DFT results

Compound	Space group	System	Functional	Remark	Result
Ca1 O5 S2	C2/c, No. 15	-	PBEsol	doubtful	harmonic average of the effective mass of holes over crystal directions 5.002 m_0
cubic K2SnBr6	Fm-3m	-	PBEsol	doubtful	harmonic average of the effective mass of holes over crystal directions 1.028 m_0
C₇H₇ClO₄	P-1, No. 2	-	HSE06+D3(BJ)	doubtful	harmonic average of the effective mass of holes over crystal directions 4.454 m_0
InAlP2	P-4m2	-	PBEsol	-	harmonic average of the effective mass of holes over crystal directions 0.248 m_0
lanthanum lithium antimonide La₃Li₃Sb₄	I-43d, No. 220	-	PBEsol	-	harmonic average of the effective mass of holes over crystal directions 0.468 m_0
strontium oxide SrO	P6₃/mmc, No. 194	(11-20)-plane biaxial strain: +1%	PBEsol	-	harmonic average of the effective mass of holes over crystal directions 0.755 m_0; median photon energy of the optical transitions 8.088 eV; strain energy per atom 1.833 meV per atom; avg. in-plane stress (+ = tension) 1.907 GPa
Al2 Ga2 P1 Sb3	P1, No. 1	P1 chemical order, 42% hetero-pairs	TASK	-	harmonic average of the effective mass of holes over crystal directions 0.202 m_0
ilmenite-type ZnSnO₃	-	uniaxially strained by -3% along [0001], zero transverse strain	TASK	doubtful	harmonic average of the effective mass of holes over crystal directions 3.050 m_0
C2H6N4Se2	P21/c	-	PBEsol+D3(BJ)	-	harmonic average of the effective mass of holes over crystal directions 1.364 m_0
I6 Pb5 Se2	C2/m, No. 12	-	LDA	doubtful	harmonic average of the effective mass of holes over crystal directions 1.495 m_0
C5H3I2N	Fmm2	at 3 GPa	PBEsol+D3(BJ)	-	harmonic average of the effective mass of holes over crystal directions 0.659 m_0
C₉H₈BrNO₂	P-1, No. 2	-	r²SCAN+D3(BJ)	-	harmonic average of the effective mass of holes over crystal directions 1.679 m_0